Simulation summary

[HSE06 on r²SCAN geometries] a-InGaZnO4 (cooling rate 3 K/ps), Ga atom (with a share of the trapped electrons; neighbours O at 1.89, 1.91 and 1.95 Å; nearest metal Ga at 2.57 Å; 1.49 Å from the defect) at an O vacancy (charge 0; the missing O was bonded to 1 In and 2 Ga; nearest metals Ga at 1.5 Å, Ga at 1.7 Å, In at 2.4 Å, In at 3.2 Å and Ga at 3.6 Å) (remark: such values missed their lab check; a learned potential made the glass; the sign means little, as η is near 1): NQCC C_Q for Ga-71 = -17.4 MHz, asymmetry parameter η of the electric field gradient tensor = 0.93